- TlV3O6(SeO3)2 (space group P6_3): r²SCAN+rVV10 4p-projected electron count per Se site in the occupied bands 2.0, occupied Se 4p band center relative to the valence band maximum -4.80 eV, 2p-projected electron count per O site in the occupied bands 4.8, occupied O 2p band center relative to the valence band maximum -2.56 eV